Crystal  System  Theory  Remark  Result
amorphous InGaZnO4 with a low mass density of 5.53 g cm⁻³  O atom (of a hydroxyl; neighbours Zn at 1.99 Å (which has 4 O), Ga at 2.07 Å (5 O), In at 2.22 Å (3 O); H at 0.970 Å; 0.97 Å from the defect) at interstitial H (charge -1; as a hydroxyl; nearest metals Zn at 2.5 Å, Ga at 2.6 Å, In at 2.7 Å, Zn at 2.8 Å and Ga at 3.0 Å)  LAK on r2SCAN geometries  such values missed their lab check; a learned potential made the glass; the structure isn't a minimum in HSE06; metals trap two of the electrons, and in HSE06 such forms are almost never as stable as charge +1; includes a lasting rearrangement of the glass  ¹⁷O quadrupole coupling constant (C_Q) -6.75 MHz; electric field gradient asymmetry parameter 0.24
amorphous In-Ga-Zn oxide (In:Ga:Zn = 1:1:2)  O atom (bonded to 2 In and 2 Zn; 2.77 Å from the defect) at interstitial H (charge +1; as a hydroxyl; nearest metals Zn at 2.5 Å, Zn at 2.6 Å, Zn at 2.6 Å, Zn at 2.9 Å and Zn at 3.0 Å)  HSE06 on r2SCAN geometries  such values missed their lab check; a learned potential made the glass; includes a lasting rearrangement of the glass  ¹⁷O quadrupole coupling constant (C_Q) -3.44 MHz
non-crystalline In–Ga–Zn oxide with [In]:[Ga]:[Zn] = 5:1:3  O atom (bonded to 4 In; 3.93 Å from the defect) at interstitial H (charge +1; as a hydroxyl; nearest metals In at 2.6 Å, Zn at 2.6 Å, In at 2.6 Å, In at 2.6 Å and In at 2.7 Å)  HSE06 on r2SCAN geometries  such values missed their lab check; a learned potential made the glass  ¹⁷O quadrupole coupling constant (C_Q) 2.50 MHz
amorphous In-Zn mixed oxide with a molar In-to-Zn ratio of 1:1  O atom (bonded to 3 In at 2.06 to 2.14 Å), defect-free, melt-quenched sample 2  r2SCAN with semicore states  such values missed their lab check; a learned potential made the glass  ¹⁷O quadrupole coupling constant (C_Q) 4.86 MHz
non-crystalline In–Ga–Zn oxide with [In]:[Ga]:[Zn] = 4:2:3  O atom (bonded to 2 In, 1 Ga and 1 Zn; 3.25 Å from the defect) at an O vacancy holding one H (charge -1; as H on metal; the missing O was bonded to 1 In, 1 Ga and 2 Zn; nearest metals Zn at 1.6 Å, In at 2.0 Å, In at 2.2 Å, Zn at 2.3 Å and Ga at 3.0 Å)  HSE06 on r2SCAN geometries  such values missed their lab check; a learned potential made the glass; it may ionize in a larger cell; metals trap two of the electrons, and in HSE06 such forms are almost never as stable as charge +1  ¹⁷O quadrupole coupling constant (C_Q) -2.98 MHz
non-crystalline In–Ga–Zn oxide with [In]:[Ga]:[Zn] = 3:1:1  O atom (bonded to 4 In at 2.09 to 2.40 Å), defect-free, melt-quenched sample 4  LAK on r2SCAN geometries  such values missed their lab check; a learned potential made the glass  ¹⁷O quadrupole coupling constant (C_Q) 2.41 MHz
amorphous In-Ga oxide (In:Ga = 3:1)  O atom (bonded to 2 In and 2 Ga at 1.86 to 2.55 Å), defect-free, quenched sample 2  LAK on r2SCAN geometries  such values missed their lab check; a learned potential made the glass  ¹⁷O quadrupole coupling constant (C_Q) 4.30 MHz
am-Ga2O3  O atom (bonded to 3 Ga at 1.82 to 1.98 Å), defect-free, melt-quenched sample 3  r2SCAN  such values missed their lab check; a learned potential made the glass  ¹⁷O quadrupole coupling constant (C_Q) 5.10 MHz; electric field gradient asymmetry parameter 0.82
amorphous Ga-Zn mixed oxide with a molar Ga-to-Zn ratio of 1:5  O atom (bonded to 1 Ga and 2 Zn; 3.13 Å from the defect) at an O vacancy (charge +2; the missing O was bonded to 1 Ga and 2 Zn; nearest metals Zn at 2.3 Å, Zn at 2.6 Å, Zn at 2.7 Å, Zn at 2.7 Å and Ga at 3.1 Å)  LAK on r2SCAN geometries  such values missed their lab check; a learned potential made the glass; includes a lasting rearrangement of the glass  ¹⁷O quadrupole coupling constant (C_Q) 4.40 MHz
non-crystalline In–Ga–Zn oxide with [In]:[Ga]:[Zn] = 4:1:1  O atom (bonded to 2 In, 1 Ga and 1 Zn at 1.92 to 2.28 Å), defect-free, melt-quenched sample 2  LAK on r2SCAN geometries  such values missed their lab check; a learned potential made the glass  ¹⁷O quadrupole coupling constant (C_Q) 2.61 MHz
non-crystalline In–Ga–Zn oxide with [In]:[Ga]:[Zn] = 2:1:2  O atom (bonded to 1 In and 3 Zn; 3.15 Å from the defect) at an O vacancy holding one H (charge +1; as H on metal; the missing O was bonded to 3 In and 1 Zn; nearest metals Zn at 1.8 Å, In at 2.2 Å, In at 2.4 Å, In at 2.6 Å and In at 3.2 Å)  r2SCAN  such values missed their lab check; a learned potential made the glass  ¹⁷O quadrupole coupling constant (C_Q) 1.88 MHz; electric field gradient asymmetry parameter 0.34
non-crystalline In–Ga–Zn oxide with [In]:[Ga]:[Zn] = 1:3:2  O atom (neighbours Ga at 1.80 Å (which has 4 O), Ga at 1.83 Å (4 O), Ga at 2.01 Å (5 O); 2.87 Å from the defect) at an O vacancy holding two H (charge 0; as two H on metals; the missing O was bonded to 2 Ga and 1 Zn; nearest metals Ga at 1.9 Å, Ga at 2.0 Å, Zn at 2.2 Å, Ga at 3.1 Å and Ga at 3.2 Å)  HSE06 on r2SCAN geometries  such values missed their lab check; a learned potential made the glass  ¹⁷O quadrupole coupling constant (C_Q) 5.20 MHz; electric field gradient asymmetry parameter 0.21